According to r2SCAN, O diffusion along the coincident-site Cu(111)/TaN(0001) heterointerface (N-terminated, WC-type TaN) (matched at 4:3 surface cells, rotated by 30°, TaN strained by -0.6% and -0.6%) (remark: this method missed its lab check; an idealized interface) has a segregation energy from the energetically most favorable site in bulk copper (negative if exothermic) of -0.20 eV.

At the r2SCAN level, Cl diffusion along the Σ27 (115)[1-10] symmetric tilt grain boundary in fcc Cu (remark: this method missed its lab check) shows a segregation energy from the energetically most favorable site in bulk copper (negative if exothermic) of -0.52 eV.

At the RPBE level, Pt diffusion along the coincidence interface of Cu(111) with Si-terminated 3C-SiC(111) (matched at 13:9 surface cells, rotated by 13.9°, SiC strained by -1.4% and -1.4%) (remark: the same calculation in r2SCAN missed its lab check; an idealized interface) shows a segregation energy from the energetically most favorable site in bulk copper (negative if exothermic) of -0.49 eV.